Simulation summary

compound	case	theory	remark	¹⁷O quadrupole coupling constant (C_Q) [MHz]
low-density amorphous InGaZnO<sub>4</sub> (4.75 g/cm³)	O atom (bonded to 2 In and 1 Zn; 3.81 Å from the defect) at an O vacancy holding two H (charge +2; as one H on metal and a hydroxyl; the missing O was bonded to 2 In, 1 Ga and 1 Zn; nearest metals Ga at 1.9 Å, In at 2.2 Å, In at 2.6 Å, Zn at 2.6 Å and Zn at 3.5 Å)	LAK on r2SCAN geometries	such values missed their lab check; a learned potential made the glass	4.64